DFT results

SiClN(CH₃)₂(ads) → SiN(CH₃)₂(ads) + Cl(ads) on Ti₅Si₃(0001) with mixed Si/Ti termination was studied in harmonic transition-state theory on RPBE//rev-vdW-DF2 (remark: the program warned about an electronic state; its magnetic state may differ from rev-vdW-DF2's), where its log10 of the forward rate constant in s⁻¹ (200 °C) equals 2.8, its log10 of the forward rate constant in s⁻¹ (300 °C) equals 4.6, its log10 of the forward rate constant in s⁻¹ (400 °C) equals 5.9 and its log10 of the backward rate constant in s⁻¹ (300 °C, per site at unit coverages) equals -2.5.